First-principles data

ωB97M-V//ωB97X-D3(BJ) predicts that gaseous Ir(Me-amd) (name: (N,N'-dimethylacetamidinato)iridium) has a Ir 5d share of the extra electron's orbital in the rearranged anion of 77 %, a N 2p share of the extra electron's orbital in the rearranged anion of 17 % and a root-mean-square radius of the extra electron's orbital in the rearranged anion of 1.6 Å.